[TASK] Sb3Se4 (R-3m), -3.6% uniaxial strain along [11-20], other dimensions held: density of states within about 0.2 eV of the Fermi energy = 0.359 states/eV per atom
[LDA] Pt7Co (Fm-3m): density of states within about 0.2 eV of the Fermi energy = 1.659 states/eV per atom, spin polarization around the Fermi energy = -26.97 %, largest atomic spin magnetic moment = 1.992 μB
[PBEsol] Al2In3N4Sb (R3m): density of states within about 0.2 eV of the Fermi energy = 0.162 states/eV per atom
[r2SCAN] epsilon-Fe2N-type W2C, +2% biaxial strain in the (11-20) plane, other dimensions held: density of states within about 0.2 eV of the Fermi energy = 0.582 states/eV per atom, elastic strain energy = 24.23 meV per atom, mean in-plane normal stress in the tension-positive convention = 14.90 GPa
[r2SCAN] Pd2SrSi2 (P4/nmm), +1.12% shear strain between [001] and [110]: density of states within about 0.2 eV of the Fermi energy = 0.429 states/eV per atom, elastic strain energy = 0.415 meV per atom, shear stress σs = 0.644 GPa
[LDA (VWN)] Ir7Sb (Fm-3m): density of states within about 0.2 eV of the Fermi energy = 0.785 states/eV per atom
[HSE06] PdFeNb6 (Pm-3): density of states within about 0.2 eV of the Fermi energy = 0.378 states/eV per atom
[HSE06] Ta (Cccm): density of states within about 0.2 eV of the Fermi energy = 0.635 states/eV per atom